crystal; symmetry; system; method; computed Eg^dir [eV]
MgTlO₆I; P312, trigonal; P = 8 GPa; HSE06; 2.829